{"compound": "β-N4Si3", "system": "substitutional germanium on the silicon site adjacent to the silicon vacancy, charge -1, spin 1/2, about C1 symmetry, nucleus: N with 2 Si at 1.69 Å, with the most spin", "method": "HSE06 hybrid DFT", "principal component of A(¹⁴N) with the smallest absolute value [MHz]": -3.23, "¹⁴N principal hyperfine coupling constant (middle by magnitude) [MHz]": -4.57, "¹⁴N HFC tensor principal value of greatest magnitude [MHz]": 107, "core-polarization contribution to the ¹⁴N isotropic hyperfine coupling constant [MHz]": -36.4}
{"compound": "gallium nitride GaN", "system": "substitutional phosphorus on the nitrogen site adjacent to an interstitial fluorine atom, charge 0, spin 1/2, about Cs symmetry, nucleus: N with 4 Ga at 1.93 to 1.98 Å, 3.19 Å from the atom with the most spin", "method": "HSE06 hybrid DFT", "remark": "this charge is never the stable one", "principal component of A(¹⁴N) with the smallest absolute value [MHz]": 9.62, "¹⁴N principal hyperfine coupling constant (middle by magnitude) [MHz]": 9.77, "¹⁴N HFC tensor principal value of greatest magnitude [MHz]": 24.1, "core-polarization contribution to the ¹⁴N isotropic hyperfine coupling constant [MHz]": -4.70}